{"compound": "NiRh2Sn4", "space_group": "C2/m, monoclinic", "method": "r2SCAN", "n(Ni 3d) per atom summed over filled states": 8.9, "occupied Ni 3d band center relative to the Fermi level [eV]": -1.77, "n(Rh 4d) per atom summed over filled states": 8.5, "occupied Rh 4d band center relative to the Fermi level [eV]": -2.42, "n(Sn 5s) per atom summed over filled states": 1.5, "occupied Sn 5s band center relative to the Fermi level [eV]": -7.30}
{"compound": "C19H24N4O2", "space_group": "P1, triclinic", "method": "r2SCAN+rVV10", "n(C 2p) per atom summed over filled states": 2.8, "centroid of the occupied C 2p PDOS (E_VBM = 0) [eV]": -4.75, "n(H 1s) per atom summed over filled states": 0.7, "centroid of the occupied H 1s PDOS (E_VBM = 0) [eV]": -5.65, "n(O 2p) per atom summed over filled states": 4.8, "centroid of the occupied O 2p PDOS (E_VBM = 0) [eV]": -3.05}
{"compound": "La2AgAu3In4", "space_group": "P-4m2", "method": "r2SCAN", "n(Au 5d) per atom summed over filled states": 9.6, "occupied Au 5d band center relative to the Fermi level [eV]": -4.89, "n(In 5s) per atom summed over filled states": 1.2, "occupied In 5s band center relative to the Fermi level [eV]": -5.78, "n(In 5p) per atom summed over filled states": 2.3, "occupied In 5p band center relative to the Fermi level [eV]": -2.68}
{"compound": "Y2GaSn", "space_group": "Amm2, orthorhombic", "method": "r2SCAN", "n(Sn 5s) per atom summed over filled states": 1.3, "occupied Sn 5s band center relative to the Fermi level [eV]": -7.67, "n(Sn 5p) per atom summed over filled states": 3.0, "occupied Sn 5p band center relative to the Fermi level [eV]": -2.41}
{"compound": "Sn2BiTe", "space_group": "I41/amd, tetragonal", "method": "r2SCAN+rVV10", "n(Sn 5s) per atom summed over filled states": 1.7, "occupied Sn 5s band center relative to the Fermi level [eV]": -6.60, "n(Sn 5p) per atom summed over filled states": 2.2, "n(Bi 6s) per atom summed over filled states": 1.8, "occupied Bi 6s band center relative to the Fermi level [eV]": -10.88, "n(Bi 6p) per atom summed over filled states": 3.2}
{"compound": "Cu2MnS3", "space_group": "C2/m, monoclinic", "method": "r2SCAN", "n(Cu 3d) per atom summed over filled states": 9.6, "occupied Cu 3d band center relative to the Fermi level [eV]": -2.72, "n(Mn 3d) per atom summed over filled states": 5.3, "occupied Mn 3d band center relative to the Fermi level [eV]": -3.36, "n(S 3p) per atom summed over filled states": 4.8, "occupied S 3p band center relative to the Fermi level [eV]": -3.73}
{"compound": "Sn2OF2", "space_group": "C2/m, monoclinic", "method": "r2SCAN+rVV10", "n(Sn 5s) per atom summed over filled states": 1.6, "centroid of the occupied Sn 5s PDOS (E_VBM = 0) [eV]": -4.22, "n(Sn 5p) per atom summed over filled states": 1.1, "centroid of the occupied Sn 5p PDOS (E_VBM = 0) [eV]": -3.58, "n(O 2p) per atom summed over filled states": 5.0, "centroid of the occupied O 2p PDOS (E_VBM = 0) [eV]": -3.71}
{"compound": "TiNi12Ge3", "space_group": "P4/mmm, tetragonal", "method": "r2SCAN", "n(Ti 3d) per atom summed over filled states": 2.9, "occupied Ti 3d band center relative to the Fermi level [eV]": -2.78, "n(Ni 3d) per atom summed over filled states": 8.9, "occupied Ni 3d band center relative to the Fermi level [eV]": -2.01, "n(Ge 4s) per atom summed over filled states": 1.5, "occupied Ge 4s band center relative to the Fermi level [eV]": -9.83}
{"compound": "La3ScSi2", "space_group": "Immm, orthorhombic", "method": "r2SCAN", "n(Si 3p) per atom summed over filled states": 3.1, "occupied Si 3p band center relative to the Fermi level [eV]": -1.72}
{"compound": "Fe5Ge3", "space_group": "C2/c", "method": "r2SCAN", "n(Fe 3d) per atom summed over filled states": 6.8, "occupied Fe 3d band center relative to the Fermi level [eV]": -2.86, "n(Ge 4s) per atom summed over filled states": 1.5, "occupied Ge 4s band center relative to the Fermi level [eV]": -9.57, "n(Ge 4p) per atom summed over filled states": 3.1, "occupied Ge 4p band center relative to the Fermi level [eV]": -4.26}
{"compound": "Mg3Pt5", "space_group": "Pbam, orthorhombic", "method": "r2SCAN", "n(Pt 5d) per atom summed over filled states": 9.2, "occupied Pt 5d band center relative to the Fermi level [eV]": -3.06}
{"compound": "VCoPt14", "space_group": "P4/mmm, tetragonal", "method": "r2SCAN", "n(V 3d) per atom summed over filled states": 3.7, "occupied V 3d band center relative to the Fermi level [eV]": -2.43, "n(Co 3d) per atom summed over filled states": 7.5, "occupied Co 3d band center relative to the Fermi level [eV]": -2.75, "n(Pt 5d) per atom summed over filled states": 8.9, "occupied Pt 5d band center relative to the Fermi level [eV]": -3.54}